DFT results

According to GGA-PBEsol, hexagonal TiO2 (space group P6_222) has a unit-cell parameter a of 5.713 Å and a c-axis length of 6.275 Å.